DFT results

compound	space group	case	method	remark	formation energy with Fermi level at valence band top (charge 0) [eV]	formation energy with Fermi level at valence band top (charge -1) [eV]
Cs2 F6 Zr1	#164	aluminum at the zirconium position (Al(Zr)), under the most favorable growth conditions for the defect	r2SCAN with HSE06 band edges	further charges may be stable	-0.02	3.88